Simulation summary

optB88-vdW//rev-vdW-DF2 gives the Ir adatom on Zn/Ir(111) at a precoverage of 9.7 Zn per nm² (A = 1.03 nm²) (remark: the same calculation in rev-vdW-DF2 missed its lab check on clean surfaces) a formation energy relative to Ir(s) of 0.80 eV and an adsorption energy relative to that on the clean surface (positive = destabilized) of -0.93 eV.

RPBE//rev-vdW-DF2 gives cyclo[CCHCHCHCH] adsorbed on Al-terminated γ-TiAl(110) (remark: the same calculation in rev-vdW-DF2 missed its lab check) an E_f (vs. CH4(g), H2(g)) of 7.45 eV.